Calculated properties

| formula | symmetry | case | functional | remark | result |
|---|---|---|---|---|---|
| Rh3 Ti5 | P4/mmm, tetragonal | - | GGA-PBEsol | - | minimum optical phonon frequency ω$_{min}$ at the Γ point (imaginary modes negative) 85.83 1/cm; phonon-limited in-plane resistivity ρ$_{ab}$ at 300 K 36.27 μΩ cm; phonon-limited resistivity along the c axis at 300 K 143.4 μΩ cm; λ$_e$-ph 0.583; electron MFP at 300 K 3.637 nm |
| NbW2S4Te2 | Cm | at 3 GPa | r²SCAN+D3(BJ) | - | minimum optical phonon frequency ω$_{min}$ at the Γ point (imaginary modes negative) 83.19 1/cm |
| In1 O4 W1 | P2$_1$/c, monoclinic | ε = -3.6% along [100], all other strain components zero | GGA-PBEsol | - | minimum optical phonon frequency ω$_{min}$ at the Γ point (imaginary modes negative) 84.72 1/cm |
| Sb2 Sc3 | R$\bar{3}$m, rhombohedral | lattice fixed to that of Sc$_3$Bi$_2$ | r²SCAN | - | minimum optical phonon frequency ω$_{min}$ at the Γ point (imaginary modes negative) 45.82 1/cm |
| As2 Y1 Zr1 | R$\bar{3}$m, rhombohedral | - | optB88-vdW | - | minimum optical phonon frequency ω$_{min}$ at the Γ point (imaginary modes negative) 128.2 1/cm |
| HgPb2I4 | C2/m | - | PET-OMAD-S (machine-learned potential) | - | minimum optical phonon frequency ω$_{min}$ at the Γ point (imaginary modes negative) 17.60 1/cm |
| In1 N4 Sc2 Y1 | Cmmm, orthorhombic | +1% (001) biaxial strain, out-of-plane dimension fixed | PET-OMAD-S (machine-learned potential) | - | minimum optical phonon frequency ω$_{min}$ at the Γ point (imaginary modes negative) 111.5 1/cm |
| TlPbGaF6 | P3 | - | r²SCAN | - | minimum optical phonon frequency ω$_{min}$ at the Γ point (imaginary modes negative) 57.96 1/cm |
| Ge3 Pt1 Sr1 | I4mm, tetragonal | - | r²SCAN | - | minimum optical phonon frequency ω$_{min}$ at the Γ point (imaginary modes negative) 92.74 1/cm |
| Cu1 La2 Pt1 | Amm2, orthorhombic | (100) biaxial strain, ε = -2.4% | MACE-MPA-0 (machine-learned potential) | - | minimum optical phonon frequency ω$_{min}$ at the Γ point (imaginary modes negative) 63.76 1/cm |
| Pd3 S3 Se2 Te1 | P3m1, trigonal | - | rVV10 | - | minimum optical phonon frequency ω$_{min}$ at the Γ point (imaginary modes negative) 35.11 1/cm |
| S1 Te1 V1 | R$\bar{3}$m, rhombohedral | - | HSE06+D3(BJ) | - | minimum optical phonon frequency ω$_{min}$ at the Γ point (imaginary modes negative) 34.76 1/cm |
| cobalt monosilicide (CoSi) | Immm, orthorhombic | - | MACE-MPA-0 (machine-learned potential) | - | minimum optical phonon frequency ω$_{min}$ at the Γ point (imaginary modes negative) 109.0 1/cm |
| Al3 Ba1 Mg1 | I$\bar{4}$m2, tetragonal | - | HISS | - | minimum optical phonon frequency ω$_{min}$ at the Γ point (imaginary modes negative) 112.8 1/cm |
| Mo1 Nb1 S6 V1 | Cm, monoclinic | (001) biaxial strain, ε = +1% | rVV10 | - | minimum optical phonon frequency ω$_{min}$ at the Γ point (imaginary modes negative) 112.6 1/cm |
| Au2 Cu1 In1 Pd1 | P3m1, trigonal | - | r²SCAN | doubtful: this method may have relaxed the cell to another structure than the given one | minimum optical phonon frequency ω$_{min}$ at the Γ point (imaginary modes negative) 53.24 1/cm |